Computed values

* MgZnO2 [Cm], under uniaxial strain of -1.5% in the [100] direction: rigid-ion Morse (force field) strain energy 0.655 meV atom⁻¹, σ (uniaxial, tension positive) -1.145 GPa
* ZrTi3Si4 [Cc], +1.5% equibiaxial strain in (001), other strain components zero: PET-MAD-S 1.6 (machine-learned potential) strain energy 6.988 meV atom⁻¹, average in-plane stress (tensile positive) 4.644 GPa
* Ga5AlAs6 [Cm], +1.6% uniaxial strain along [001]: GFN1-xTB (tight binding) strain energy 1.395 meV atom⁻¹, σ (uniaxial, tension positive) 1.207 GPa
* Ge2SeTe [Pmn21], +2.25% shear strain between [001] and [010]: rev-vdW-DF2 (remark: doubtful: the cells may differ in a second way, such as a distortion that only some of them made, so their differences needn't come from the stated change) strain energy 0.339 meV atom⁻¹, σ_shear 0.083 GPa
* zinc-blende AlP [F-43m], -0.75% uniaxial strain along [001]: GFN1-xTB (tight binding) strain energy 0.249 meV atom⁻¹, σ (uniaxial, tension positive) -0.510 GPa
* GaAlO3 [Cm], +1.6% (001) biaxial strain: PET-MAD-S 1.6 (machine-learned potential) strain energy 6.123 meV atom⁻¹, average in-plane stress (tensile positive) 6.000 GPa
* La2TiFeO6 [R-3], -2% (0001) biaxial strain: SevenNet-l3i5 (machine-learned potential) strain energy 7.802 meV atom⁻¹, average in-plane stress (tensile positive) -4.949 GPa
* WMoN2 [P63/mmc], ε = +3% along [1-100], all other strain components zero: PBEsol (remark: doubtful) strain energy 15.99 meV atom⁻¹
* cubic Ag2O [Pn-3m], under uniaxial strain of +0.8% in the [110] direction: PBE strain energy -0.002 meV atom⁻¹, σ (uniaxial, tension positive) 0.020 GPa
* Mn3Cd3O8 [C2/m], +1.5% uniaxial strain along [010], other dimensions held: MACE-MPA-0 (machine-learned potential) strain energy 1.688 meV atom⁻¹, σ (uniaxial, tension positive) 2.782 GPa
* SnSb2Te4 [I-4m2], -1% uniaxial strain along [001]: PET-OMAD-S (machine-learned potential) strain energy 1.026 meV atom⁻¹, σ (uniaxial, tension positive) -1.040 GPa
* Li12Au4SO11 [Amm2], under uniaxial strain of +1.5% in the [010] direction: PBEsol strain energy 0.730 meV atom⁻¹, σ (uniaxial, tension positive) 1.421 GPa